First-principles data

When the initial uptake of tricarbonyl(trimethylenemethane)ruthenium after the inhibitor aniline (100 Pa; a full layer wherever it stays) on bare W(110) as against amorphous SiO2 with 4.1 × 10¹⁴ OH/cm² (precursor at 10 Pa) is calculated with transition-state theory on rev-vdW-DF2//r2SCAN+rVV10 (no better than guessing on published processes) (remark: this method missed its lab check on sticking probabilities; first steps on ideal surfaces, not a film's selectivity; one patch of a glass that a learned potential made; the limits are for a further step that takes 1 s or no time; the reference surface relaxed to a lower form; the slab has a lower form; this approach missed its lab check on selectivity; uptake on W(110) may be too high), the lower limit of log10 of the uptake rate on W(110) over that on SiO2 (250 °C) is 7.9, the lower limit of log10 of the uptake rate on W(110) over that on SiO2 (350 °C) is 7.5, the upper limit of log10 of the uptake rate on W(110) over that on SiO2 (250 °C) is 10.3 and the upper limit of log10 of the uptake rate on W(110) over that on SiO2 (350 °C) is 11.6.